{"formula": "Au3MgNiPt5", "sg": "C2/m, monoclinic", "case": "(001) surface plane", "xc": "DFT-r2SCAN", "γ_surf [J/m^2]": 0.87}
{"formula": "B4Nb3ReVW", "sg": "Pm, monoclinic", "xc": "DFT-r2SCAN", "D_calc [g/cc]": 10.55, "energy above the convex hull of competing phases [meV/atom]": 41, "cohesive energy Ec [eV/atom]": 7.10, "electronic density of states at the Fermi level N(EF) [per eV per atom]": 0.37}
{"formula": "O3TiV", "sg": "R-3, rhombohedral", "case": "neutral missing oxygen atom (Va(O)), under oxygen-rich conditions", "xc": "DFT-r2SCAN", "energy of formation [eV]": 6.17}
{"formula": "EuGe6IIn11Te35", "sg": "P1, triclinic", "xc": "r2SCAN+rVV10", "D_calc [g/cc]": 5.14, "energy above the convex hull of competing phases [meV/atom]": 139, "cohesive energy Ec [eV/atom]": 2.88}